DFT results

TaZrHfSe6 (space group No. 146) was studied in PET-OMAD-S (machine-learned potential) (remark: doubtful: it includes the strain energy of another functional's geometry), where its energy of mixing from Zr2TaSe6 and Hf2TaSe6 in the R-3 structure equals 0.236 meV/atom.